crystal, case, functional, volume [Å³/atom]
schreibersite (triiron phosphide), [001] axis strained uniaxially by +1%, DFT-PBEsol, 10.7